First-principles data

## otherwise hydrogen-covered, 2×1-reconstructed (001) surface of silicon, reaction SiF4(g) → SiF3* + F* (dissociative adsorption) at the two atoms of one dimer (bare Si and bare Si), 2.36 nm² cell
HSE06-D3(BJ)//r2SCAN+rVV10 results
remark: not checked against measurements
initial-state adsorption energy ΔE_ads (negative if energetically favourable): -0.31 eV
reaction energy relative to the separated reactants: -2.04 eV

## (101) surface of α-cristobalite SiO2 at a coverage of 4.9 NH2 nm⁻², reaction N-H* + ZrCl4 → N-ZrCl3* + HCl (first ligand exchange), 1.63 nm² cell
RPBE//r2SCAN+rVV10 results
remark: not checked against measurements; the surface is metastable, as it has a lower form
initial-state adsorption energy ΔE_ads (negative if energetically favourable): -0.04 eV
final-state energy with the by-product desorbed, referenced to the isolated reactants: 0.77 eV
pre-desorption reaction energy E_rxn (vs. separated reactants): 0.92 eV
ΔE_des (gaseous product): -0.15 eV